Q: What does a mean-field microkinetic model on optB88-vdW//rev-vdW-DF2 (worse than guessing on published processes) give for thermal ALD of W on W(110) from W((CH3)3CN)2(N(CH3)2)2, then AlH3(N(CH3)3) (doses: 10 Pa for 2 s then 100 Pa for 10 s, with 5 s purges) (remark: this model missed its lab check; the model has no sink for the precursor's carbon, so any that stays limits growth; the cycles deposit an excess of the co-reactant's metal, with solid AlN favoured; the co-reactant alone keeps depositing its own metal)?
A: The net growth per cycle (GPC) of W at 100 °C is 0.00 atoms/nm² and the net growth per cycle (GPC) of W at 400 °C is 0.00 atoms/nm².